Calculations on Ca4PdO6 (R-3c) with HSE06 yield a calculated band gap of 3.59 eV. Calculations on C15H17AuBrN5 (P-1) with HSE06 yield a calculated band gap of 3.87 eV. Calculations on RbTlS4 (P1) with r2SCAN+rVV10 yield a calculated band gap of 1.85 eV. Calculations on Y2CuAg (P4/mmm) with r2SCAN yield a calculated band gap of 0.00 eV. Calculations on InNbB2O6 (Pmn21) with GW (G0W0 from r2SCAN) yield a calculated band gap of 4.46 eV. With HSE06, we obtain for TmMgInBr6 (P-31c) (remark: 4f levels left out) a calculated band gap of 3.87 eV. With HSE06, we obtain for Ca2Au4SnGe3 (P-4m2) a calculated band gap of 0.00 eV. With HSE06, we obtain for BaTlBi (P3m1) a calculated band gap of 0.80 eV. Calculations on Li2PuAsN (I4/mcm) with HSE06 yield a calculated band gap of 0.73 eV. With GW (G0W0 from r2SCAN), we obtain for AgIn5Se4S4 (P-42m) a calculated band gap of 1.43 eV. With HSE06, we obtain for CeThTiN4 (Cmcm) a calculated band gap of 1.08 eV. Calculations on Na3CoMn3S8 (R-3m) with HSE06 yield a calculated band gap of 0.00 eV. Calculations on Cs4K3NaF8 (R-3m) with HSE06 yield a calculated band gap of 7.55 eV. With r2SCAN+rVV10, we obtain for FrYbI3 (Cmcm) a calculated band gap of 0.83 eV. With r2SCAN+rVV10, we obtain for Li2CeNdSe4 (P2/m) (remark: 4f levels left out) a calculated band gap of 0.61 eV. With HSE06, we obtain for C9H4OF4 (P1) a calculated band gap of 4.38 eV. With HSE06, we obtain for MgMnGe2O6 (P21/c) a calculated band gap of 2.79 eV. With HSE06, we obtain for Ga2S3 (gallium(III) sulfide) (P6122) a calculated band gap of 3.04 eV. Experimentally, Ga2S3 (Cc) has a band gap of 3.2 eV. With r2SCAN, we obtain for Fe6AlSn (P4/mmm) a calculated band gap of 0.00 eV. With HSE06, we obtain for K2LiCoH6 (P-3m1) a calculated band gap of 4.52 eV. Calculations on Cu14Sc14O37 (P1) with r2SCAN yield a calculated band gap of 0.00 eV. Calculations on RbF4 (P1) with r2SCAN yield a calculated band gap of 2.69 eV. With HSE06, we obtain for Y2GeTaN5 (Cmc21) a calculated band gap of 1.14 eV. With HSE06, we obtain for AcGaIO6 (P312) a calculated band gap of 0.51 eV.